Relaxed structures from a DFT study of these cases:
- Si on N's site with added H near the interface of Si3N4 on the polar faces of GaN
- Si on N's site near the interface of Si3N4 on the polar faces of GaN

They can include metastable forms and reference structures, such as a clean host or a free molecule. Learned potentials proposed many of the starting structures, and made any amorphous part.

A periodic cell (Ga75H22N145Si51, charge +4), relaxed in r2SCAN:
293
Lattice="11.4786 0 0 -0.4415 11.4701 0 -0.2932 -0.2245 23.9293" pbc="T T T"
H 7.237 10.273 0.013
N 10.16 1.218 0.422
N 0.028 6.61 0.536
N 9.181 4.387 0.671
N 6.992 1.949 0.786
N 3.836 2.698 0.828
N 0.759 3.549 0.824
N 6.127 4.966 0.754
N 2.17 8.836 0.817
N 10.537 9.613 0.782
N 4.302 11.078 0.769
N 1.688 0.413 0.855
N 3.057 5.757 0.86
N 8.296 7.331 0.916
N 5.265 8.062 0.877
N 7.415 10.384 1.002
Ga 8.736 2.483 1.212
Ga 0.4 1.667 1.323
Ga 1.785 7.007 1.331
Ga 10.125 7.8 1.291
Ga 0.852 10.16 1.342
Ga 9.223 10.964 1.259
Ga 6.525 0.258 1.417
Ga 3.384 0.889 1.43
Ga 5.689 3.155 1.377
Ga 2.582 4.064 1.44
Ga 10.946 4.849 1.393
Ga 7.839 5.532 1.436
Ga 4.754 6.245 1.386
Ga 6.995 8.594 1.534
Ga 3.924 9.323 1.463
N 8.799 2.471 3.249
N 0.358 1.716 3.316
N 5.659 3.231 3.349
N 10.968 4.799 3.322
N 1.697 7.064 3.336
N 10.1 7.802 3.298
N 9.22 10.908 3.296
N 6.539 0.17 3.384
N 3.482 0.921 3.391
N 2.577 3.975 3.39
N 7.877 5.515 3.366
N 4.822 6.294 3.367
N 3.917 9.341 3.394
N 0.814 10.093 3.376
N 7.008 8.586 3.452
Ga 10.521 9.598 3.774
Ga 1.692 0.442 3.935
Ga 10.099 1.224 3.948
Ga 7.016 1.97 3.924
Ga 9.213 4.231 3.945
Ga 3.036 5.775 3.941
Ga 3.91 2.71 3.995
Ga 0.814 3.482 3.958
Ga 6.098 4.996 3.984
Ga -0.037 6.557 3.964
Ga 8.336 7.293 3.971
Ga 5.231 8.054 4.028
Ga 2.144 8.824 3.981
Ga 7.444 10.4 3.968
Ga 4.353 11.133 4.026
N 1.71 0.439 5.935
N 10.114 1.204 5.937
N 7.021 1.951 5.915
N 0.835 3.462 5.925
N 9.224 4.232 5.911
N 6.109 4.99 5.936
N 3.037 5.774 5.921
N -0.032 6.501 5.933
N 8.321 7.282 5.939
N 2.164 8.835 5.949
N 7.463 10.383 5.945
N 3.917 2.714 5.956
N 5.248 8.066 5.976
N 4.363 11.129 5.983
N 10.54 9.56 6.088
Ga 10.996 4.699 6.547
Ga 7.864 5.473 6.521
Ga 1.742 7.045 6.548
Ga 7.011 8.599 6.549
Ga 0.923 10.148 6.53
Ga 9.165 10.957 6.544
Ga 6.567 0.186 6.585
Ga 3.482 0.947 6.584
Ga 0.402 1.706 6.593
Ga 8.763 2.463 6.561
Ga 5.683 3.205 6.565
Ga 2.598 3.993 6.562
Ga 4.796 6.267 6.565
Ga 10.065 7.601 6.595
Ga 3.932 9.344 6.583
H 10.461 9.455 7.113
N 3.482 0.928 8.549
N 8.787 2.43 8.525
N 5.692 3.199 8.525
N 2.599 3.995 8.529
N 10.998 4.742 8.504
N 7.895 5.507 8.466
N 4.805 6.27 8.52
N 1.71 7.073 8.496
N 7.049 8.613 8.503
N 3.9 9.339 8.531
N 6.614 0.144 8.559
N 0.408 1.708 8.575
N 0.748 10.117 8.56
N 9.364 10.792 8.582
Ga 8.323 7.285 9.05
Ga 9.217 4.244 9.11
Ga 6.126 4.981 9.139
Ga -0.036 6.533 9.063
Ga 5.25 8.057 9.117
Ga 1.754 0.484 9.248
Ga 10.13 1.236 9.23
Ga 7.01 1.945 9.192
Ga 3.924 2.73 9.196
Ga 0.87 3.496 9.223
Ga 3.036 5.769 9.17
Ga 2.163 8.815 9.198
Ga 7.495 10.362 9.239
Ga 4.365 11.115 9.174
Si 10.666 9.854 9.259
N 10.657 9.579 10.923
N 9.215 4.302 11.032
N -0.034 6.577 10.983
N 8.372 7.352 10.959
N 5.28 8.043 11.047
N 3.91 2.74 11.147
N 6.157 4.976 11.087
N 3.03 5.786 11.11
N 2.189 8.807 11.147
N 4.316 11.084 11.11
N 1.732 0.42 11.205
N 10.094 1.202 11.16
N 7.009 1.951 11.152
N 0.855 3.505 11.212
N 7.506 10.405 11.203
Ga 10.976 4.815 11.62
Ga 10.12 7.819 11.559
Ga 8.778 2.531 11.722
Ga 7.887 5.591 11.673
Ga 4.82 6.249 11.685
Ga 7.026 8.59 11.67
Ga 3.976 9.278 11.735
Ga 6.507 0.165 11.764
Ga 5.676 3.21 11.768
Ga 1.708 7.02 11.775
Ga 3.515 0.958 11.852
Ga 0.381 1.706 11.855
Ga 2.628 4.037 11.914
Ga 0.989 10.113 11.857
Ga 9.223 10.98 12.002
H 3.604 1.106 13.433
H 0.285 1.526 13.389
N 10.802 5.209 13.55
N 6.025 0.122 13.581
N 8.881 3.001 13.554
N 8.147 5.843 13.58
N 5.013 6.137 13.578
N 10.06 7.886 13.57
N 6.985 8.303 13.551
N 1.421 7.107 13.695
N 4.044 8.718 13.723
N 5.534 3.192 13.826
N 2.938 4.307 13.78
Ga 10.488 9.788 13.815
H -0.013 4.536 13.993
N 1.442 9.752 13.967
N 8.853 0.185 14.075
H 6.508 3.412 14.064
Si 9.154 4.604 14.07
Si 8.37 7.453 14.132
H 4.244 9.651 14.122
Si 5.493 7.641 14.178
Si 4.541 4.691 14.343
Si -0.16 6.779 14.261
H 0.437 2.673 14.429
Si 2.395 8.297 14.48
Si 5.488 1.435 14.624
H 9.101 11.22 14.684
Si 6.83 11.32 14.707
Si 8.706 1.851 14.803
N 0.542 3.415 15.125
Si 2.172 3.922 15.251
Si 1.042 10.646 15.322
N 7.113 1.522 15.376
N 1.511 0.841 15.52
N 10.727 10.595 15.622
N 9.202 4.342 15.73
N 3.384 2.752 15.822
N 8.497 7.952 15.803
N 4.586 0.447 15.93
N 10.072 1.859 15.909
N 5.709 7.674 15.88
N 6.53 10.215 15.928
N -0.394 6.8 15.983
N 4.693 4.859 16.073
Si 10.619 3.475 16.171
N 2.809 8.045 16.151
Si -0.126 0.825 16.265
Si 3.011 1.217 16.325
H 9.006 5.093 16.381
N 1.938 5.273 16.367
Si 7.032 8.64 16.429
Si 9.796 7.588 16.89
Si 4.39 7.923 16.894
N 1.332 10.05 16.924
Si 4.537 3.372 16.992
Si 5.227 10.876 16.96
H 6.395 2.079 17.075
Si 3.427 5.413 17.191
Si 0.496 5.751 17.157
Si -0.33 10.18 17.318
N 4.244 9.558 17.545
N 11.072 4.223 17.604
Si 2.53 9.144 17.645
N 5.662 2.367 17.734
H 6.798 6.041 17.817
N -0.176 0.297 17.943
N 2.534 1.4 17.936
N 10.306 8.912 17.919
N 9.379 6.432 18.056
N 4.049 6.711 18.09
N 7.091 8.776 18.134
N 6.834 0.129 18.175
N 3.469 4.024 18.181
H 2.044 0.639 18.381
H 8.731 2.141 18.64
N 0.593 6.757 18.571
Si 7.909 5.984 18.782
Si 2.657 2.763 18.949
Si 7.358 10.369 18.877
N 9.645 2.202 19.083
Si 10.054 3.884 19.052
Si 5.894 1.282 19.163
N 8.349 4.422 19.321
N 2.095 8.84 19.342
Si 10.345 0.682 19.404
Si 10.552 6.509 19.355
N 8.973 10.67 19.477
Si 10.095 9.294 19.642
Si 6.495 8.123 19.708
Si 4.27 6.275 19.825
N 4.96 -0.073 19.94
Si 1.591 7.262 19.948
N 1.283 3.035 19.967
N 3.809 2.302 20.109
N 10.92 4.982 20.065
N 5.418 4.899 20.156
N 7.49 6.857 20.23
N 2.554 5.858 20.263
N 9.883 7.765 20.296
N 4.887 7.922 20.259
N 6.634 9.749 20.307
N 6.396 2.471 20.374
Si 7.109 4.035 20.428
N 2.131 0.316 20.491
Si 1.117 4.657 20.613
N -0.04 9.89 20.577
Si 1.709 10.062 20.59
Si 3.764 0.739 20.785
Si 4.891 3.366 20.756
Si 4.771 9.728 20.797
Si 1.122 1.595 21.044
N 10.98 0.933 21.105
H -0.401 10.706 21.09
Si 8.683 7.367 21.461
H 0.141 8.227 21.513
N 0.687 7.366 21.555
N 3.126 9.866 21.675
Si 7.252 10.09 21.907
N 8.354 0.282 22.123
N 7.357 4.303 22.164
N 0.766 4.825 22.319
N 8.205 8.745 22.315
H 7.546 0.836 22.432
N 4.506 3.635 22.41
N 9.538 6.024 22.357
N 5.524 10.139 22.396
N 4.069 0.931 22.462
Si 9.792 1.254 22.466
N 1.665 2.285 22.532
N 10.114 3.025 22.503
H 5.486 6.122 22.563
Si -0.175 6.229 22.634
Si 8.962 4.389 22.819
Si 5.779 4.721 22.929
Si 4.044 10.82 22.944
Si 3.422 2.398 23.033
Si 0.373 3.342 23.027
H 1.937 8.613 23.723
H 10.173 9.373 23.687
H 7.94 7.253 23.832
H 5.013 7.893 23.785

A periodic cell (Ga75H22N145Si51, charge +2), relaxed in r2SCAN:
293
Lattice="11.4786 0 0 -0.4415 11.4701 0 -0.2932 -0.2245 23.9293" pbc="T T T"
H 7.203 10.276 0.006
N 10.155 1.221 0.413
N 0.025 6.617 0.54
N 9.184 4.396 0.676
N 1.68 0.419 0.827
N 6.984 1.957 0.78
N 3.831 2.703 0.832
N 0.754 3.556 0.828
N 6.128 4.973 0.763
N 2.16 8.84 0.815
N 10.529 9.619 0.76
N 4.296 11.081 0.766
N 3.047 5.763 0.867
N 8.294 7.339 0.911
N 5.256 8.064 0.878
N 7.403 10.387 0.991
Ga 8.731 2.487 1.213
Ga 0.394 1.666 1.325
Ga 10.123 7.822 1.318
Ga 9.219 10.96 1.27
Ga 6.519 0.264 1.419
Ga 3.368 0.889 1.43
Ga 5.683 3.161 1.388
Ga 10.947 4.864 1.41
Ga 7.841 5.546 1.449
Ga 4.745 6.249 1.398
Ga 1.774 7.015 1.352
Ga 0.833 10.167 1.35
Ga 2.574 4.069 1.452
Ga 6.989 8.596 1.537
Ga 3.91 9.327 1.464
N 8.783 2.49 3.24
N 0.345 1.728 3.309
N 10.959 4.82 3.339
N 1.675 7.07 3.349
N 10.091 7.823 3.289
N 0.803 10.105 3.338
N 9.205 10.921 3.265
N 6.516 0.183 3.376
N 3.464 0.932 3.386
N 5.642 3.243 3.354
N 2.56 3.983 3.399
N 7.866 5.534 3.377
N 4.801 6.3 3.375
N 6.991 8.588 3.45
N 3.899 9.348 3.389
Ga 1.67 0.439 3.939
Ga 10.08 1.226 3.939
Ga 7.002 1.98 3.925
Ga 10.514 9.622 3.911
Ga 3.891 2.714 4.006
Ga 0.794 3.489 3.972
Ga 9.2 4.243 3.953
Ga 6.087 5.01 3.993
Ga 3.012 5.786 3.957
Ga -0.071 6.591 4.004
Ga 8.345 7.318 3.995
Ga 5.212 8.066 4.031
Ga 2.115 8.844 3.982
Ga 7.434 10.412 3.953
Ga 4.331 11.141 4.026
N 1.674 0.442 5.927
N 10.082 1.212 5.912
N 6.995 1.965 5.906
N 0.796 3.484 5.939
N 9.203 4.243 5.914
N 6.097 5.008 5.943
N 3.003 5.783 5.935
N 2.119 8.855 5.943
N 10.507 9.618 5.889
N 7.425 10.395 5.914
N 3.886 2.718 5.966
N -0.093 6.574 5.986
N 8.334 7.324 5.965
N 5.203 8.077 5.977
N 4.326 11.138 5.979
Ga 10.962 4.754 6.549
Ga 7.869 5.512 6.514
Ga 6.978 8.614 6.524
Ga 0.8 10.136 6.512
Ga 9.183 10.906 6.483
Ga 6.54 0.192 6.565
Ga 3.431 0.94 6.596
Ga 0.364 1.705 6.591
Ga 8.747 2.461 6.557
Ga 5.66 3.214 6.564
Ga 2.563 3.999 6.575
Ga 4.769 6.275 6.567
Ga 1.708 7.071 6.557
Ga 10.08 7.87 6.624
Ga 3.875 9.358 6.589
N 6.549 0.159 8.532
N 8.758 2.427 8.52
N 5.653 3.191 8.522
N 2.561 3.991 8.544
N 10.976 4.73 8.513
N 7.876 5.497 8.461
N 4.782 6.261 8.522
N 1.721 7.083 8.519
N 6.969 8.615 8.48
N 3.836 9.343 8.541
N 0.654 10.077 8.516
N 9.26 10.797 8.455
N 3.41 0.909 8.561
N 0.369 1.672 8.579
Si 10.474 9.606 8.889
Ga 9.195 4.23 9.122
Ga 6.099 4.965 9.136
Ga 0.07 6.429 9.132
Ga 8.176 7.273 9.066
Ga 5.184 8.062 9.114
Ga 10.082 1.163 9.2
Ga 6.983 1.94 9.184
Ga 3.879 2.706 9.193
Ga 0.841 3.439 9.239
Ga 3.029 5.759 9.194
Ga 2.084 8.858 9.247
Ga 7.435 10.375 9.182
Ga 4.316 11.118 9.176
Ga 1.675 0.395 9.287
N 10.346 9.35 10.558
N 9.207 4.289 11.043
N -0.017 6.53 11.019
N 8.305 7.291 10.953
N 5.264 8.013 11.039
H -0.291 9.771 10.951
N 10.035 1.154 11.129
N 6.986 1.945 11.149
N 3.891 2.744 11.142
N 6.136 4.954 11.082
N 3.006 5.783 11.139
N 7.37 10.396 11.129
N 4.275 11.081 11.117
N 1.727 0.372 11.249
N 0.834 3.452 11.23
N 2.173 8.841 11.202
Ga 10.066 7.73 11.519
Ga 8.769 2.507 11.721
Ga 10.977 4.769 11.653
Ga 7.858 5.551 11.698
Ga 4.808 6.232 11.696
Ga 7.004 8.583 11.662
Ga 3.982 9.257 11.739
Ga 6.449 0.164 11.76
Ga 3.485 0.966 11.845
Ga 0.335 1.614 11.85
Ga 5.654 3.197 11.763
Ga 1.714 7.063 11.823
Ga 2.605 4.022 11.92
Ga 9.027 10.946 12
Ga 1.186 10.129 12.358
H 3.666 1.163 13.431
H 0.188 1.5 13.393
Ga 10.531 9.805 13.434
N 10.079 7.867 13.523
N 7.029 8.283 13.543
N 6.026 0.111 13.595
N 8.894 3.006 13.553
N 10.849 5.219 13.572
N 8.176 5.835 13.591
N 5.075 6.085 13.581
N 1.458 7.229 13.745
N 4.186 8.629 13.729
N 5.536 3.174 13.821
N 2.947 4.307 13.789
H 6.513 3.391 14.048
H 0.027 4.548 14.022
N 8.836 0.231 14.087
Si 9.187 4.603 14.078
Si 8.427 7.462 14.112
H 4.377 9.576 14.094
Si 5.574 7.581 14.187
N 2.049 9.918 14.176
Si 4.561 4.664 14.346
Si -0.124 6.826 14.26
H 0.464 2.664 14.427
H 9.138 11.19 14.549
Si 5.476 1.424 14.625
Si 2.562 8.323 14.551
Si 7.282 -0.134 14.721
Si 8.712 1.858 14.813
N 0.572 3.398 15.132
Si 2.196 3.911 15.264
Si 1.145 10.624 15.342
N 7.106 1.54 15.384
N 1.55 0.831 15.527
N 10.819 10.545 15.527
N 9.233 4.323 15.737
N 3.416 2.747 15.834
N 8.53 7.944 15.794
N 10.097 1.843 15.9
N 5.767 7.645 15.899
N 6.552 10.214 15.934
N 4.616 0.459 15.97
N -0.372 6.795 15.984
N 4.714 4.853 16.077
Si -0.102 0.776 16.196
Si 10.65 3.45 16.175
N 2.885 7.971 16.221
Si 3.033 1.212 16.336
H 9.046 5.078 16.387
N 1.96 5.258 16.383
Si 7.073 8.639 16.422
Si 9.816 7.578 16.879
Si 4.463 7.902 16.936
Si 4.562 3.371 17.005
N 1.364 10.026 16.965
Si 5.251 10.872 16.964
H 6.403 2.072 17.072
Si 3.455 5.418 17.197
Si 0.515 5.747 17.154
Si -0.315 10.148 17.251
N -0.384 4.215 17.605
N 4.29 9.546 17.567
Si 2.573 9.119 17.656
N 5.696 2.379 17.753
H 6.822 6.022 17.819
N -0.184 0.262 17.889
N 2.544 1.402 17.946
N 10.32 8.902 17.902
N 9.401 6.422 18.054
N 4.122 6.68 18.124
N 7.121 8.771 18.135
N 6.864 0.129 18.183
N 3.491 4.024 18.191
H 2.018 0.65 18.362
H 8.783 2.13 18.574
N 0.618 6.749 18.577
Si 7.934 5.974 18.781
Si 7.383 10.364 18.877
Si 2.674 2.765 18.955
N 9.672 2.192 19.067
Si 10.078 3.877 19.05
Si 5.928 1.281 19.167
N 8.37 4.412 19.331
Si 10.374 0.666 19.366
Si 10.574 6.505 19.352
N 2.139 8.819 19.36
N 8.997 10.66 19.474
Si 10.123 9.289 19.618
Si 6.519 8.121 19.71
Si 4.301 6.263 19.846
N 4.981 -0.067 19.944
N 1.296 3.034 19.971
Si 1.615 7.253 19.959
N 3.818 2.308 20.123
N 10.937 4.978 20.067
N 5.444 4.889 20.178
N 7.513 6.851 20.227
N 2.576 5.85 20.278
N 9.905 7.765 20.289
N 4.916 7.917 20.28
N 6.651 9.748 20.305
N 6.415 2.464 20.391
Si 7.126 4.031 20.439
N 2.149 0.313 20.497
Si 1.131 4.653 20.621
N -0.015 9.885 20.559
Si 1.732 10.056 20.584
Si 3.78 0.742 20.787
Si 4.91 3.358 20.771
Si 4.791 9.728 20.801
Si 1.133 1.592 21.045
N 10.993 0.931 21.091
H -0.38 10.7 21.071
Si 8.705 7.367 21.455
H 0.159 8.225 21.513
N 0.703 7.363 21.563
N 3.146 9.868 21.675
Si 7.27 10.09 21.906
N 8.366 0.282 22.112
N 7.368 4.304 22.174
N 0.774 4.825 22.325
N 8.219 8.742 22.305
H 7.559 0.831 22.431
N 4.517 3.634 22.422
N 9.551 6.024 22.352
N 5.54 10.146 22.397
N 4.08 0.935 22.464
Si 9.803 1.253 22.462
N 1.671 2.289 22.533
N 10.121 3.027 22.5
H 5.497 6.121 22.568
Si -0.164 6.231 22.646
Si 8.972 4.393 22.828
Si 5.789 4.722 22.941
Si 4.055 10.823 22.946
Si 3.426 2.399 23.039
Si 0.378 3.344 23.033
H 1.925 8.604 23.722
H 10.161 9.372 23.668
H 7.943 7.259 23.828
H 5.002 7.889 23.787

A periodic cell (Ga75H22N145Si51, charge +1, net moment 1 μB), relaxed in r2SCAN:
293
Lattice="11.4786 0 0 -0.4415 11.4701 0 -0.2932 -0.2245 23.9293" pbc="T T T"
H 7.191 10.27 0.003
N 10.157 1.227 0.408
N 0.029 6.623 0.537
N 9.186 4.403 0.677
N 1.685 0.427 0.813
N 6.986 1.96 0.775
N 3.833 2.709 0.832
N 0.756 3.563 0.827
N 6.131 4.977 0.766
N 2.167 8.842 0.812
N 10.534 9.626 0.753
N 4.299 11.083 0.767
N 3.05 5.769 0.862
N 8.298 7.345 0.908
N 5.261 8.067 0.883
N 7.403 10.388 0.985
Ga 8.731 2.494 1.219
Ga 0.399 1.671 1.325
Ga 10.127 7.829 1.321
Ga 0.841 10.174 1.344
Ga 9.219 10.965 1.264
Ga 6.524 0.268 1.424
Ga 3.37 0.894 1.433
Ga 5.687 3.164 1.395
Ga 10.949 4.872 1.417
Ga 4.745 6.253 1.408
Ga 1.776 7.02 1.361
Ga 2.578 4.078 1.457
Ga 7.845 5.554 1.457
Ga 6.995 8.598 1.547
Ga 3.915 9.329 1.472
N 8.784 2.5 3.238
N 9.204 10.936 3.249
N 0.35 1.737 3.302
N 10.961 4.832 3.341
N 10.097 7.835 3.282
N 0.818 10.115 3.322
N 6.52 0.188 3.376
N 3.47 0.939 3.383
N 5.646 3.25 3.356
N 2.563 3.992 3.4
N 7.869 5.547 3.381
N 4.801 6.306 3.381
N 1.673 7.075 3.351
N 3.906 9.35 3.393
N 6.999 8.592 3.454
Ga 1.675 0.448 3.941
Ga 10.084 1.236 3.937
Ga 7.004 1.985 3.934
Ga 10.522 9.641 3.897
Ga 3.894 2.723 4.012
Ga 0.795 3.499 3.979
Ga 9.202 4.254 3.962
Ga 6.091 5.018 4.004
Ga 3.01 5.796 3.974
Ga -0.075 6.607 4.025
Ga 8.361 7.329 4.019
Ga 5.222 8.071 4.046
Ga 2.118 8.849 3.989
Ga 7.44 10.416 3.96
Ga 4.334 11.145 4.033
N 10.521 9.663 5.84
N 1.683 0.46 5.919
N 10.085 1.231 5.902
N 6.995 1.967 5.908
N 0.796 3.497 5.937
N 9.201 4.25 5.913
N 6.098 5.014 5.947
N 2.996 5.794 5.946
N 2.122 8.857 5.945
N 7.429 10.395 5.915
N 3.889 2.726 5.968
N -0.107 6.594 5.996
N 8.361 7.334 5.979
N 5.217 8.079 5.987
N 4.328 11.139 5.981
Ga 7.873 5.521 6.534
Ga 0.807 10.153 6.507
Ga 9.191 10.923 6.475
Ga 6.544 0.189 6.571
Ga 3.437 0.946 6.602
Ga 0.367 1.715 6.596
Ga 8.748 2.469 6.562
Ga 5.662 3.22 6.573
Ga 2.561 4.006 6.585
Ga 10.959 4.765 6.568
Ga 4.766 6.278 6.581
Ga 1.687 7.076 6.585
Ga 7.001 8.606 6.551
Ga 3.881 9.354 6.598
Ga 10.098 7.935 6.692
N 9.259 10.839 8.444
N 6.55 0.138 8.533
N 8.748 2.413 8.519
N 5.646 3.176 8.528
N 2.558 3.989 8.55
N 10.972 4.678 8.519
N 7.841 5.45 8.469
N 4.755 6.253 8.532
N 1.636 7.072 8.539
N 7.035 8.564 8.5
N 3.85 9.32 8.547
N 0.686 10.11 8.508
N 3.419 0.908 8.565
N 0.378 1.668 8.58
Si 10.481 9.609 8.797
Ga 9.186 4.212 9.119
Ga 6.085 4.959 9.139
Ga -0.128 6.478 9.109
Ga 8.342 7.211 9.062
Ga 5.227 8.042 9.112
Ga 10.084 1.165 9.192
Ga 6.98 1.924 9.183
Ga 3.875 2.706 9.196
Ga 0.833 3.442 9.238
Ga 2.976 5.774 9.194
Ga 2.072 8.84 9.233
Ga 7.453 10.349 9.165
Ga 4.316 11.103 9.173
Ga 1.682 0.393 9.287
N 10.354 9.321 10.486
H -0.258 9.71 10.852
N 9.2 4.277 11.049
N -0.017 6.513 11.037
N 8.288 7.275 10.979
N 5.261 8.004 11.041
N 10.039 1.151 11.126
N 3.887 2.738 11.148
N 6.126 4.943 11.089
N 2.999 5.779 11.142
N 7.37 10.38 11.116
N 4.275 11.072 11.117
N 6.984 1.933 11.152
N 0.831 3.442 11.238
N 2.167 8.834 11.197
N 1.734 0.372 11.262
Ga 10.06 7.717 11.492
Ga 10.974 4.765 11.649
Ga 8.769 2.498 11.722
Ga 7.851 5.542 11.701
Ga 4.8 6.224 11.691
Ga 7.005 8.565 11.654
Ga 3.976 9.244 11.725
Ga 6.455 0.146 11.75
Ga 3.493 0.961 11.843
Ga 5.653 3.189 11.76
Ga 1.695 7.053 11.811
Ga 0.334 1.612 11.852
Ga 2.597 4.02 11.916
Ga 9.04 10.925 11.949
Ga 1.181 10.123 12.342
H 3.726 1.169 13.443
H 0.177 1.494 13.397
Ga 10.527 9.786 13.391
N 10.071 7.862 13.523
N 7.022 8.283 13.548
N 6.033 0.083 13.588
N 8.891 2.996 13.56
N 10.838 5.212 13.581
N 8.163 5.825 13.604
N 5.067 6.08 13.582
N 1.452 7.225 13.747
N 4.178 8.621 13.728
N 5.533 3.165 13.822
N 2.943 4.297 13.791
H 0.018 4.545 14.026
N 8.842 0.216 14.095
H 6.51 3.38 14.052
Si 9.18 4.595 14.082
Si 8.42 7.455 14.107
H 4.371 9.571 14.083
Si 5.569 7.577 14.182
N 2.041 9.916 14.173
Si 4.558 4.656 14.342
Si -0.132 6.823 14.253
H 0.457 2.662 14.428
Si 2.554 8.32 14.545
H 9.151 11.173 14.542
Si 5.465 1.402 14.6
Si 6.845 11.322 14.715
Si 8.709 1.841 14.811
N 0.568 3.39 15.14
Si 2.191 3.906 15.263
Si 1.134 10.62 15.336
N 7.098 1.524 15.373
N 1.547 0.827 15.528
N 10.812 10.546 15.533
N 9.227 4.319 15.744
N 3.406 2.744 15.84
N 8.525 7.938 15.795
N 10.09 1.839 15.908
N 5.761 7.639 15.9
N 6.549 10.207 15.936
N 4.611 0.452 15.964
N -0.374 6.794 15.985
N 4.713 4.847 16.077
Si -0.105 0.775 16.195
Si 10.643 3.446 16.177
N 2.879 7.971 16.221
Si 3.03 1.207 16.334
H 9.048 5.082 16.385
N 1.958 5.254 16.385
Si 7.069 8.632 16.419
Si 9.814 7.578 16.876
Si 4.458 7.901 16.933
Si 4.558 3.365 17
N 1.359 10.026 16.964
Si 5.248 10.869 16.957
H 6.392 2.059 17.058
Si 0.513 5.748 17.15
Si 3.455 5.413 17.195
Si -0.319 10.149 17.249
N 11.092 4.215 17.607
N 4.287 9.545 17.568
N 5.694 2.372 17.747
Si 2.569 9.118 17.65
H 6.821 6.023 17.821
N -0.184 0.263 17.894
N 2.547 1.396 17.949
N 10.317 8.902 17.902
N 9.4 6.424 18.056
N 4.119 6.677 18.122
N 7.119 8.768 18.135
N 6.864 0.127 18.181
N 3.494 4.021 18.193
H 2.014 0.647 18.362
H 8.788 2.13 18.564
N 0.617 6.749 18.577
Si 7.934 5.975 18.782
Si 7.382 10.361 18.874
Si 2.673 2.763 18.953
Si 10.078 3.878 19.049
N 9.669 2.192 19.071
Si 5.93 1.28 19.161
N 8.369 4.414 19.332
Si 10.374 0.667 19.367
Si 10.573 6.506 19.351
N 2.137 8.82 19.359
N 8.995 10.66 19.475
Si 10.122 9.29 19.616
Si 6.518 8.121 19.709
Si 4.299 6.264 19.842
N 4.98 -0.063 19.944
N 1.294 3.035 19.968
Si 1.614 7.254 19.956
N 3.812 2.312 20.129
N 10.935 4.979 20.067
N 5.443 4.891 20.177
N 7.512 6.853 20.228
N 2.575 5.851 20.277
N 9.906 7.766 20.289
N 4.915 7.917 20.279
N 6.65 9.749 20.304
N 6.412 2.466 20.386
Si 7.126 4.033 20.439
N 2.148 0.314 20.501
Si 1.129 4.654 20.619
N -0.016 9.887 20.559
Si 1.732 10.057 20.582
Si 3.78 0.745 20.788
Si 4.909 3.36 20.77
Si 4.791 9.731 20.799
Si 1.133 1.595 21.045
N 10.993 0.934 21.093
H -0.381 10.702 21.07
Si 8.706 7.369 21.455
H 0.161 8.227 21.511
N 0.704 7.365 21.561
N 3.147 9.871 21.674
Si 7.27 10.094 21.904
N 8.366 0.286 22.112
N 7.369 4.305 22.174
N 0.775 4.829 22.322
N 8.22 8.746 22.3
H 7.562 0.83 22.448
N 4.521 3.636 22.422
N 9.552 6.028 22.351
N 5.54 10.149 22.394
N 4.08 0.938 22.465
Si 9.804 1.257 22.466
N 1.673 2.296 22.531
N 10.123 3.032 22.498
H 5.5 6.121 22.567
Si -0.162 6.235 22.649
Si 8.974 4.397 22.83
Si 5.791 4.723 22.946
Si 4.056 10.825 22.949
Si 3.427 2.402 23.041
Si 0.379 3.349 23.035
H 1.937 8.6 23.719
H 10.165 9.377 23.661
H 7.943 7.264 23.826
H 5.008 7.889 23.792
